We ran r2SCAN+rVV10 on monoclinic Na₃AcSb₂Se₆ (C2/m) and found that its energy above hull is 23 meV/atom, its cohesive energy is 3.57 eV/atom, its density is 5.20 g/cm³ and its formation energy with spin-orbit coupling is -1.139 eV/atom.

We ran r2SCAN+rVV10 on CaInP (P3m1) and found that its energy above hull is 109 meV/atom, its cohesive energy is 3.62 eV/atom and its density is 4.02 g/cm³.